We ran ωB97M-V/C-PCM//B3LYP-D4 on Si-O scission by H3PO4 (aqueous, HSQ cluster model SiH(OH)2-OSiH3) (microsolvated by 3 extra waters, 1 mol/L etchant, associative route, not the most favorable path found) (remark: this method missed its lab check) and found that its Gibbs energy barrier at 25 °C (largest rise from the reactants or any minimum reached first) is 76.9 kJ/mol. When the aqueous cleavage of the Si-Si bond of Si(OSiH3)(SiH3)(OH)-SiH3 (a cluster model of silicon with oxygen) by F⁻ (3 further explicit waters, etchant at 1 mol/L, associative path) is calculated with ωB97M-V/C-PCM//B3LYP-D4 (remark: this method missed its lab check), the Gibbs energy barrier at 25 °C (largest rise from the reactants or any minimum reached first) is 44.5 kJ/mol and the log10 of the Eyring rate per bond in s⁻¹ (25 °C, 1 mol/L of etchant) is 5.0. We ran ωB97M-V/SMD//B3LYP-D4 on the aqueous cleavage of the Si-O bond of Si(OH)3-OSiH3 (a cluster model of SiO2) by F⁻ (1 further explicit water, etchant at 1 mol/L, associative path) (remark: this method missed its lab check; with so few waters the separated reactants lie too high, so the etchant seems too reactive) and found that its Gibbs energy barrier at 25 °C (largest rise from the reactants or any minimum reached first) is 39.7 kJ/mol, its log10 of the Eyring rate per bond in s⁻¹ (25 °C, 1 mol/L of etchant) is 5.8 and its log10 of the second-order Eyring rate constant per bond in L mol⁻¹ s⁻¹ (25 °C, dilute limit) is 9.1. When the aqueous oxidation of the Ge-Ge bond of GeH(GeH3)(SiH3)-GeH3 (a cluster model of SiGe) by peracetic acid (3 additional explicit water molecules, 1 M etchant, single-step oxidation) is calculated with ωB97M-V/SMD//B3LYP-D4 (remark: this method missed its lab check; B3LYP-D4 and ωB97M-V disagree, so the saddle may be misplaced; probably too high, as this functional overestimates saddles with a long O-O bond; ωB97M-V's barriers for Ge and SiGe are far above those from measured etch rates), the Gibbs energy barrier at 25 °C (largest rise from the reactants or any minimum reached first) is 154.0 kJ/mol, the log10 of the Eyring rate per bond in s⁻¹ (25 °C, 1 mol/L of etchant) is -14.2 and the log10 of the second-order Eyring rate constant per bond in L mol⁻¹ s⁻¹ (25 °C, dilute limit) is -14.2. We ran PBE0-D3(BJ)/SMD//B3LYP-D4 on Si–O bond cleavage in Si(OSiH3)2(OH)-OSiH3 (a cluster model of SiO2) by HCl in aqueous solution (explicit solvation by 3 extra waters, 1 molar etchant in preassociated form, associative channel, distinct from the lowest channel identified) (remark: this method missed its lab check) and found that its Gibbs energy barrier at 25 °C (largest rise from the reactants or any minimum reached first) is 97.3 kJ/mol. When the aqueous cleavage of the Si-Si bond of Si(SiH3)(OH)2-SiH3 (a cluster model of silicon) by water (3 further explicit waters, in pure water, direct path with no adduct) is calculated with DLPNO-CCSD(T)/CBS//B3LYP-D4 plus ωB97M-V/SMD solvation (remark: this method missed its lab check), the Gibbs energy barrier at 25 °C (largest rise from the reactants or any minimum reached first) is 100.7 kJ/mol and the log10 of the Eyring rate per bond in s⁻¹ (25 °C, in pure water) is -4.8. When the aqueous cleavage of the Si-O bond of Si(OH)3-OZr(OH)3 (a cluster model of a silicate of Zr) by H3PO4 (3 further explicit waters, etchant at 1 mol/L, associative path) is calculated with ωB97M-V/C-PCM//B3LYP-D4 (remark: this method missed its lab check; the metal has fewer neighbors than in many solids, so may react far more easily than its film; the metal may hold too few waters; forms with a further bridge, which can be much lower, were left out), the Gibbs energy barrier at 25 °C (largest rise from the reactants or any minimum reached first) is 69.3 kJ/mol and the log10 of the Eyring rate per bond in s⁻¹ (25 °C, 1 mol/L of etchant) is 0.7. We ran PBE0-D3(BJ)/SMD//B3LYP-D4 on OH⁻ attack on Ge(OH)3-F in water leading to Ge–F cleavage (microsolvated by 3 extra waters, 1 mol/L etchant, associative route, not the most favorable path found) (remark: this method missed its lab check) and found that its Gibbs energy barrier at 25 °C (largest rise from the reactants or any minimum reached first) is 30.6 kJ/mol. When the Si-N bond-breaking reaction between the SiON model cluster Si(OSiH3)3-NHSiH3 and water in aqueous solution (associative mechanism, in pure water, 3 extra water molecules treated explicitly) is calculated with ωB97M-V/SMD//B3LYP-D4 (remark: this method missed its lab check; ωB97M-V's Si-N barriers are far below those from measured etch rates), the Gibbs energy barrier at 25 °C (largest rise from the reactants or any minimum reached first) is 81.1 kJ/mol and the log10 of the Eyring rate per bond in s⁻¹ (25 °C, in pure water) is -1.4. We ran ωB97M-V/SMD//B3LYP-D4 on HF-induced Si–C bond scission in SiF3–CH3 (low-k OSG cluster model) in water (1 further explicit water, etchant at 1 mol/L, associative path) (remark: this method missed its lab check) and found that its Gibbs energy barrier at 25 °C (largest rise from the reactants or any minimum reached first) is 145.9 kJ/mol, its log10 of the Eyring rate per bond in s⁻¹ (25 °C, 1 mol/L of etchant) is -12.8 and its log10 of the second-order Eyring rate constant per bond in L mol⁻¹ s⁻¹ (25 °C, dilute limit) is -12.8. We ran ωB97M-V/C-PCM//B3LYP-D4 on the hydrolysis of the Si–F bond of Si(OH)F2-F in water (associative mechanism, in pure water, 3 extra water molecules treated explicitly) (remark: this method missed its lab check) and found that its Gibbs energy barrier at 25 °C (largest rise from the reactants or any minimum reached first) is 42.7 kJ/mol and its log10 of the Eyring rate per bond in s⁻¹ (25 °C, in pure water) is 5.3. We ran PBE0-D3(BJ)/SMD//B3LYP-D4 on the aqueous cleavage of the Si-N bond of Si(OH)F2-NHSiH3 (a cluster model of silicon nitride) by F⁻ (3 further explicit waters, etchant at 1 mol/L, associative path) (remark: this method missed its lab check; ωB97M-V's Si-N barriers are far below those from measured etch rates) and found that its Gibbs energy barrier at 25 °C (largest rise from the reactants or any minimum reached first, even off the path) is 59.7 kJ/mol and its log10 of the Eyring rate per bond in s⁻¹ (25 °C, 1 mol/L of etchant) is 2.3. When the aqueous cleavage of the Si-O bond of SiH(OSiH3)2-OSiH3 (a cluster model of hydrogen silsesquioxane) by water (helped by H3PO4) (associative attack at 1 molar etchant, with 3 more water molecules included explicitly) is calculated with PBE0-D3(BJ)/SMD//B3LYP-D4 (remark: this method missed its lab check), the Gibbs energy barrier at 25 °C (largest rise from the reactants or any minimum reached first) is 74.4 kJ/mol and the log10 of the Eyring rate per bond in s⁻¹ (25 °C, 1 mol/L of etchant) is -0.2. We ran ωB97M-V/SMD//B3LYP-D4 on Ga–O bond cleavage in Ga(OH)F(H2O)-OGa(OH)2(H2O) (a cluster model of Ga2O3) by H3PO4 in aqueous solution (3 additional explicit water molecules, 1 M etchant, alternative to the lowest pathway found, incoming group binds to the metal first) (remark: this method missed its lab check; the metal has fewer neighbors than in many solids, so may react far more easily than its film; the metal may hold too few waters; ωB97M-V's barriers on metals are below measured ones; forms with a further bridge, which can be much lower, were left out) and found that its Gibbs energy barrier at 25 °C (largest rise from the reactants or any minimum reached first) is 50.7 kJ/mol. We ran LC-ωPBE-D3(BJ)/SMD//B3LYP-D4 on Ge-Si bond oxidation in an aqueous medium with Cl2 as the oxidizing agent (SiGe represented by a GeH2(SiH3)-SiH3 cluster) (3 additional explicit water molecules, 1 M etchant, single-step oxidation) (remark: this method missed its lab check; ωB97M-V's barriers for Ge and SiGe are far above those from measured etch rates) and found that its Gibbs energy barrier at 25 °C (largest rise from the reactants or any minimum reached first) is 119.3 kJ/mol and its log10 of the Eyring rate per bond in s⁻¹ (25 °C, 1 mol/L of etchant) is -8.1. We ran r2SCAN-D4/SMD//B3LYP-D4 on Si–N bond cleavage in the silicon nitride cluster model Si(NH2)3-NH2 by F⁻ with NH4⁺ in aqueous solution (explicit solvation by 3 extra waters, 1 molar etchant in preassociated form, associative channel, distinct from the lowest channel identified) (remark: this method missed its lab check; ωB97M-V's Si-N barriers are far below those from measured etch rates) and found that its Gibbs energy barrier at 25 °C (largest rise from the reactants or any minimum reached first) is 39.8 kJ/mol. We ran ωB97M-V/SMD//B3LYP-D4 on the Ga–As oxidation reaction between HO2⁻ and the Ga(OH)2(H2O)–AsH2 molecular cluster model of GaAs in aqueous solution (3 additional explicit water molecules, 1 M etchant, stepwise oxidation) (remark: this method missed its lab check; leaves out a competing branch in which the oxidant splits; B3LYP-D4 and ωB97M-V disagree, so the saddle may be misplaced; probably too high, as this functional overestimates saddles with a long O-O bond; the metal has fewer neighbors than in many solids, so may react far more easily than its film; the metal may hold too few waters; ωB97M-V's barriers on metals are below measured ones) and found that its Gibbs energy barrier at 25 °C (largest rise from the reactants or any minimum reached first) is 101.5 kJ/mol and its log10 of the Eyring rate per bond in s⁻¹ (25 °C, 1 mol/L of etchant) is -5.0. We ran r2SCAN-D4/SMD//B3LYP-D4 on the aqueous cleavage of the Ge-Ge bond of GeH2(GeH3)-GeH3 (a cluster model of germanium) by HO2⁻ (keeping its O-O bond) (microsolvated by 3 additional H2O, c(etchant) = 1 mol/L, direct path without an adduct) (remark: this method missed its lab check; ωB97M-V's barriers for Ge and SiGe are far above those from measured etch rates) and found that its Gibbs energy barrier at 25 °C (largest rise from the reactants or any minimum reached first) is 98.0 kJ/mol and its log10 of the Eyring rate per bond in s⁻¹ (25 °C, 1 mol/L of etchant) is -4.4. When the aqueous cleavage of the Si-C bond of Si(OH)F2-CH2SiH3 (a cluster model of SiC or SiCO) by HF (3 further explicit waters, etchant at 1 mol/L, associative path) is calculated with LC-ωPBE-D3(BJ)/SMD//B3LYP-D4 (remark: this method missed its lab check), the Gibbs energy barrier at 25 °C (largest rise from the reactants or any minimum reached first) is 147.6 kJ/mol and the log10 of the Eyring rate per bond in s⁻¹ (25 °C, 1 mol/L of etchant) is -13.1. We ran ωB97M-V/SMD//B3LYP-D4 on Si–H bond cleavage in the silicon cluster model SiH(SiH3)2-H by HF2⁻ in aqueous solution (1 further explicit water, etchant at 1 mol/L, associative path) (remark: this method missed its lab check; B3LYP-D4 and ωB97M-V disagree, so the saddle may be misplaced; with so few waters the separated reactants lie too high, so the etchant seems too reactive) and found that its Gibbs energy barrier at 25 °C (largest rise from the reactants or any minimum reached first) is 83.5 kJ/mol, its log10 of the Eyring rate per bond in s⁻¹ (25 °C, 1 mol/L of etchant) is -1.8 and its log10 of the second-order Eyring rate constant per bond in L mol⁻¹ s⁻¹ (25 °C, dilute limit) is -1.8. We ran LC-ωPBE-D3(BJ)/SMD//B3LYP-D4 on the aqueous reaction of the HF2⁻ anion with Zn(OH)(H2O)2-OZn(OH)(H2O)2 (a model cluster for oxides of In, Ga, Zn or Sn, including IGZO and ITO) that breaks the Zn-O bond (3 additional explicit H₂O, etchant at 1 mol L⁻¹, path starting with binding of the new group at the metal center) (remark: this method missed its lab check; the metal has fewer neighbors than in many solids, so may react far more easily than its film; the metal may hold too few waters; ωB97M-V's barriers on metals are below measured ones; forms with a further bridge, which can be much lower, were left out) and found that its Gibbs energy barrier at 25 °C (largest rise from the reactants or any minimum reached first, even off the path) is 46.8 kJ/mol and its log10 of the Eyring rate per bond in s⁻¹ (25 °C, 1 mol/L of etchant) is 4.6. We ran ωB97M-V/C-PCM//B3LYP-D4 on the Si–Si cleavage step in silicon wet etching by aqueous HF/acetic acid (cluster model Si(SiH3)F2-SiH3) (associative mechanism, 3 additional explicit waters, preformed etchant complex at 1 mol/L) (remark: this method missed its lab check; rough, as its top isn't a saddle; B3LYP-D4 and ωB97M-V disagree, so the saddle may be misplaced) and found that its Gibbs energy barrier at 25 °C (largest rise from the reactants or any minimum reached first) is 92.9 kJ/mol and its log10 of the Eyring rate per bond in s⁻¹ (25 °C, 1 mol/L of preassociated etchant) is -3.5. We ran DLPNO-CCSD(T)/CBS//B3LYP-D4 plus ωB97M-V/SMD solvation on the aqueous GeH(GeH3)2–H + F⁻ reaction (Ge–H scission, cluster model of germanium) (microsolvated by 3 additional H2O, c(etchant) = 1 mol/L, direct path without an adduct) (remark: this method missed its lab check; ωB97M-V's barriers for Ge and SiGe are far above those from measured etch rates) and found that its Gibbs energy barrier at 25 °C (largest rise from the reactants or any minimum reached first) is 192.9 kJ/mol and its log10 of the Eyring rate per bond in s⁻¹ (25 °C, 1 mol/L of etchant) is -21.0. When the aqueous cleavage of the Ge-Sn bond of GeF3-SnH3 (a cluster model of GeSn) by HF (3 further explicit waters, etchant at 1 mol/L, associative path) is calculated with ωB97M-V/SMD//B3LYP-D4 (remark: this method missed its lab check), the Gibbs energy barrier at 25 °C (largest rise from the reactants or any minimum reached first) is 187.6 kJ/mol, the log10 of the Eyring rate per bond in s⁻¹ (25 °C, 1 mol/L of etchant) is -20.1 and the log10 of the second-order Eyring rate constant per bond in L mol⁻¹ s⁻¹ (25 °C, dilute limit) is -20.1.